crystal  method  remark  formation energy with CH4(g) and H2(g) as reference states [eV]
CH3C(C)CHC(C)CH2/Ru(10-15)  r²SCAN+rVV10//rev-vdW-DF2  the same calculation in rev-vdW-DF2 missed its lab check  4.89
CHCHCHCHC adsorbed on the Si-terminated TiSi(210) surface (b < c < a)  rev-vdW-DF2  this method missed its lab check  5.13